Crystal & Case & Theory & Remark & Result \\
\hline
(10$\bar{1}$0) surface of AlN with one OH group bound to each outermost aluminum atom and one hydrogen atom to each outermost nitrogen atom & Cl atom (bonded to Si; accepting an H bond from N; one of 2 alike) of intact adsorbed SiH2Cl2, adsorbed at a surface density of 1.08 × 10¹⁴ per cm² & HSE06 ΔSCF on r2SCAN+rVV10 geometries & not checked against measurements; the surface is metastable, as it has a lower form & E$_{B}$(Cl 2p3/2) − E$_{B}$(Cl 2p3/2, Cl bonded to Si in SiH$_{2}$Cl$_{2}$ gas) -3.31 eV \\
clean β-Ga$_{2}$O$_{3}$(010) surface & Cl atom (bonded to 2 Ga of the surface) of reacted HfCl4 (split into Cl3Hf (on Ga and O) and Cl (on Ga)), adsorbed at a surface density of 0.73 × 10¹⁴ per cm² & HSE06 ΔSCF on r2SCAN+rVV10 geometries & not checked against measurements; the surface is metastable, as it has a lower form; other products may be lower & E$_{B}$(Cl 2p3/2) − E$_{B}$(Cl 2p3/2, Cl bonded to Hf in HfCl$_{4}$ gas) -0.47 eV \\
HfO$_{2}$ (amorphous, 6.7 surface OH per nm²) & Cl atom (in Cl2Hf; bonded to Hf; accepting an H bond from O) of the adsorbed product of the step O-H* + O-HfCl3* → (O)2HfCl2* + HCl (earlier: HfCl4 binds at O-H and loses Cl as HCl), adsorbed at a surface density of 0.84 × 10¹⁴ per cm² & PBEsol ΔSCF on r2SCAN+rVV10 geometries & not checked against measurements; one small patch, and a learned potential made the glass; the product may have lower forms & E$_{B}$(Cl 2p3/2) − E$_{B}$(Cl 2p3/2, Cl bonded to Hf in HfCl$_{4}$ gas) -3.10 eV \\
bare W(110) & Cl atom (in Cl4W; bonded to W, and to W of the surface; one of 3 alike) of reacted WCl6 (split into Cl4W (on W) and 2 × Cl (on W)), coverage 0.88 per nm² & PBEsol ΔSCF on r2SCAN+rVV10 geometries & not checked against measurements; other products may be lower & ΔBE(Cl 2p3/2) vs. Cl bonded to W in WCl$_{6}$(g) (adsorbate-free surface work function Φ added) -1.68 eV \\
bare InP(110) & Cl atom (bonded to Si, and to In of the surface) of intact adsorbed SiMe3Cl, coverage 0.68 per nm² & HSE06 ΔSCF on r2SCAN+rVV10 geometries & not checked against measurements & Cl 2p3/2 core-electron binding energy (CEBE) shift referenced to Cl attached to Si in an isolated Si(CH3)3Cl molecule -0.44 eV \\
bare Ta(110) & Cl atom (bonded to 3 Ta of the surface; one of 2 alike) of reacted Cl2 (split into 2 × Cl (on Ta)), coverage 0.81 per nm² & PBEsol ΔSCF on r2SCAN+rVV10 geometries & not checked against measurements; other products may be lower & Cl 2p3/2 XPS BE shift (ref. Cl bonded to Cl in Cl$_{2}$ gas, adsorbate-free surface WF added) -3.27 eV \\
adsorbate-free Ni (111) facet & Cl atom (in Cl4Mo; bonded to Mo, and to Ni of the surface; one of 2 alike) of the adsorbed product of the step MoCl5 → MoCl4* + Cl*, adsorbed at a surface density of 1.20 × 10¹⁴ per cm² & r2SCAN ΔSCF on r2SCAN+rVV10 geometries & not checked against measurements; the product may have lower forms & ΔBE(Cl 2p3/2) vs. Cl bonded to H in HCl(g) (adsorbate-free surface work function Φ added) -4.05 eV; Cl 2p3/2 BE shift, initial-state part (adsorbate-free surface WF added, reference: Cl bonded to H in gas-phase HCl) 0.16 eV; Cl 2p3/2 BE shift due to final-state effects, referenced to Cl bound to H in HCl vapor (WF of the adsorbate-free surface added to the BE) -4.21 eV \\
clean RuAl(110) surface & Cl atom (in Cl3Nb; bonded to Nb; Cl-Nb 2.33 Å) of reacted NbCl5 (split into Cl3Nb (on Al and Ru) and 2 × Cl (on Al and Ru)), adsorbed at a surface density of 1.00 × 10¹⁴ per cm² & RPBE ΔSCF on r2SCAN+rVV10 geometries & not checked against measurements; other products may be lower & ΔE$_{B}$(Cl 2p3/2) + Φ(adsorbate-free surface), relative to the average over 5 Cl bonded to Nb in gaseous NbCl$_{5}$ -2.47 eV \\
bare In0.5Ga0.5As(110) & Cl atom (bonded to Ga of the surface) of reacted SiH2Cl2 (split into ClH2Si (on As) and Cl (on Ga)), coverage 0.69 per nm² & PBEsol ΔSCF on r2SCAN+rVV10 geometries & not checked against measurements; the alloy is an ordered stand-in; other products may be lower & E$_{B}$(Cl 2p3/2) − E$_{B}$(Cl 2p3/2, Cl bonded to Si in SiH$_{2}$Cl$_{2}$ gas) -3.64 eV \\
hydroxylated hexagonal La$_{2}$O$_{3}$(0001) (10.0 OH/nm²) & Cl atom (in Cl3Zr; bonded to Zr) of the adsorbed product of the step O-H* + ZrCl4 → O-ZrCl3* + HCl, adsorbed at a surface density of 0.83 × 10¹⁴ per cm² & HSE06 ΔSCF on r2SCAN+rVV10 geometries & not checked against measurements; one of several forms of this termination; the surface is metastable, as it has a lower form; the product may have lower forms; a little less sure, as it converged slowly & E$_{B}$(Cl 2p3/2) − E$_{B}$(Cl 2p3/2, Cl bonded to Zr in ZrCl$_{4}$ gas) -4.10 eV \\
adsorbate-free Cu (110) facet & Cl atom (in Cl4Mo; bonded to Mo, and to Cu of the surface; one of 2 alike) of the adsorbed product of the step MoCl5 → MoCl4* + Cl*, adsorbed at a surface density of 0.93 × 10¹⁴ per cm² & PBEsol ΔSCF on r2SCAN+rVV10 geometries & not checked against measurements; the product may have lower forms & ΔBE(Cl 2p3/2) vs. Cl bonded to H in HCl(g) (adsorbate-free surface work function Φ added) -4.26 eV \\
bare NiSi(010), in the setting Pnma, whose b is the shortest axis & Cl atom (bonded to Si) of intact adsorbed SiMe2Cl2, coverage 0.89 per nm² & RPBE ΔSCF on r2SCAN+rVV10 geometries & not checked against measurements; the thin slab distorts; the surface is metastable, as it has a lower form; at best metastable, as a reacted form is lower & core-level Cl 2p3/2 binding-energy shift (relative to Cl bonded to Si in gaseous SiMe2Cl2, after adding the adsorbate-free surface's work function) -0.82 eV \\